DFT results

Within r2SCAN+rVV10, Li$_2$CaPb in #225 is found to have a bulk modulus of 34 GPa. CsNaCrF6 in F-43m was studied in r2SCAN+U, where its E$_f$ equals -2.90 eV atom⁻¹. Within r²SCAN, Nb$_2$Au in #139 is found to have an E$_f$ of 0.03 eV atom⁻¹. Within PBE, La$_3$Cd$_2$I in #123 is found to have a maximum local magnetic moment of 0.05 μ_B, a magnetization of 0.01 T, a modulus of the electron spin polarization P(E$_F$) of 2 % and an energy of the lowest non-ferromagnetic order relative to the ferromagnetic state of 1 meV per magnetic atom. Within HSEsol, TmAgTe2 in R-3m (remark: 4f moments left out) is found to have a net magnetization of 0.00 μB/atom. RbGeCl$_3$ (rubidium germanium trichloride) in #160 was studied in r2SCAN+rVV10, where its net magnetization equals 0.00 μB/atom. LaCo4Ni in P-6m2 was studied in PBE, where its net magnetization equals 0.97 μB/atom. Within r²SCAN, MnSnP$_2$ in #122 is found to have an E$_f$ of -0.27 eV atom⁻¹.